Calculations on CuCdAlSe3 (space group Cm) with SG4 yield a formation energy of -0.53 eV/atom. Calculations on AgTlTe2 (space group I-42d) with PET-OMat-S (machine-learned potential) yield a bulk modulus of 33 GPa. Calculations on In2Ga3Al3N8 (space group P3m1) with PET-OMat-S (machine-learned potential) yield a lowest optical phonon at the zone centre (negative if imaginary) of 49.75 cm⁻¹. Calculations on antiperovskite Li3SeH (-0.5% biaxial strain in the (111) plane) with LDA yield an energy relative to the unstrained cell of 0.233 meV/atom and a mean in-plane stress, positive in tension of -0.594 GPa.